gamma-indium monoselenide by r2SCAN with spin–orbit coupling (remark: The undoped crystal's own electrons and holes change the coefficient by 10 μV/K or more up to 10¹⁸ per cm³ at 900 K, and the second set's often at heavier doping and lower temperature too. Those values hang on the gap, and on giving electrons and holes the same relaxation time. r2SCAN usually makes a gap too narrow. HSE06 gives these bands a gap of 1.13 eV) => intrinsic a-axis conductivity normalised by the relaxation time τ at 600 K 0.00082 ×10¹⁸ per Ω m s, intrinsic a-axis conductivity normalised by the relaxation time τ at 900 K 0.021 ×10¹⁸ per Ω m s, intrinsic c-axis conductivity per unit relaxation time (σ_c/τ) at T = 600 K 0.0019 ×10¹⁸ per Ω m s, intrinsic c-axis conductivity per unit relaxation time (σ_c/τ) at T = 900 K 0.044 ×10¹⁸ per Ω m s